At the transition-state theory on HSE06-D3(BJ)//r2SCAN+rVV10 level, MoCl5 adsorbed on amorphous SiO2 with 4.1 OH/nm² (1.45 nm² cell) (remark: not checked against measurements; one patch of a glass that a learned potential made; the slab has a lower form) shows an Arrhenius E_a for molecular desorption at 250 °C of 1.07 eV, a log10(k_des/s⁻¹) for molecular desorption at 150 °C of 5.2, a log10(k_des/s⁻¹) for molecular desorption at 250 °C of 7.6, a log10(k_des/s⁻¹) for molecular desorption at 350 °C of 9.2 and a log10(k_des/s⁻¹) for molecular desorption at 450 °C of 10.4.
At the transition-state theory on r2SCAN+rVV10 level, HfI4 adsorbed on a full inhibitor layer of butanal (bound by butanal → C4H8O*; 0.9 per nm²) on amorphous Si3N4 film surface with NH2 and NH site densities of 4.3 and 4.3 nm⁻², respectively (1.16 nm² cell) (remark: not checked against measurements; one patch of a glass that a learned potential made; the slab has a lower form; with estimated vibrations) shows an Arrhenius E_a for molecular desorption at 250 °C of 1.77 eV, a log10 A (s⁻¹), molecular desorption, 250 °C of 19.4, a log10(k_des/s⁻¹) for molecular desorption at 150 °C of -1.7, a log10(k_des/s⁻¹) for molecular desorption at 250 °C of 2.3 and a log10(k_des/s⁻¹) for molecular desorption at 350 °C of 5.1.
According to transition-state theory on optB88-vdW//r2SCAN+rVV10, Mo(CO)6 adsorbed on a full inhibitor layer of pyridine (bound by pyridine → C5H4N* + ½ H2; 4.7 per nm²), less one molecule per cell, on W (110), bare (1.48 nm² cell) (remark: not checked against measurements; with estimated vibrations) has an Arrhenius E_a for molecular desorption at 250 °C of 0.70 eV, a log10(k_des/s⁻¹) for molecular desorption at 150 °C of 8.1, a log10(k_des/s⁻¹) for molecular desorption at 250 °C of 9.7 and a log10(k_des/s⁻¹) for molecular desorption at 350 °C of 10.8.
At the transition-state theory on r2SCAN+rVV10 level, MoCl5 adsorbed on a full inhibitor layer of acetic acid (bound by AcOH → C2H3O2* + ½ H2; 7.6 per nm²), less one molecule per cell, on Ru (0001), bare (1.57 nm² cell) (remark: not checked against measurements; the adsorbed precursor is ionized, so this holds only at about one per cell; with estimated vibrations) shows an Arrhenius E_a for molecular desorption at 400 °C of 1.73 eV, a log10 A (s⁻¹), molecular desorption, 400 °C of 16.8, a log10(k_des/s⁻¹) for molecular desorption at 250 °C of 0.1, a log10(k_des/s⁻¹) for molecular desorption at 400 °C of 3.9 and a log10(k_des/s⁻¹) for molecular desorption at 550 °C of 6.2.